DFT results

Crystal  Symmetry  System  Theory  EA [eV]
trigonal WSSe  P-3m1  two-dimensional structure, 4 layers  HSE06  3.46